Calculated properties

MgTaB4 in P6/mmm, hexagonal; r²SCAN; average Bader charge of Mg 1.67 e; average Bader charge of Ta 1.57 e; average Bader charge of B -0.81 e
Ca2ZnGe3 in Pmm2, orthorhombic; r²SCAN; ħω_p 4.15 eV; rms band velocity at the Fermi level 7.22 ×10⁵ m/s; interconnect figure of merit ρλ 22.1 ×10⁻¹⁶ Ω m²; plasma frequency along the direction where it is lowest 2.94 eV; maximum plasma frequency 5.45 eV; ρλ product along the best axis 14.7 ×10⁻¹⁶ Ω m²
Nb4B3C2 in Cmcm, orthorhombic; r²SCAN; Im ε_inter at ħω = 0.5 eV 59; Im ε_inter at ħω = 0.75 eV 39; Im ε_inter at ħω = 1 eV 31; Im ε_inter at ħω = 1.25 eV 30; Im ε_inter at ħω = 1.5 eV 30; Im ε_inter at ħω = 2 eV 36
Ga2SeS in P-3m1; r2SCAN+rVV10; minimum gallium–sulfur bond distance d_min 2.35 angstrom; minimum gallium–selenium bond distance d_min 2.43 angstrom
Ni2CuAl2 in C2/c; r²SCAN; heat of formation -0.43 eV/atom
ZrBi3 in Cmcm, orthorhombic; r2SCAN+rVV10; DOS at the Fermi level 0.44 per eV per atom
Na3Mn2USe6 in C2/m; r²SCAN; CBM effective mass 2.80 m0
YAgGa2 in Pnma; r²SCAN; real permittivity ε′ at 633 nm 7.6; ε_2 at 633 nm 33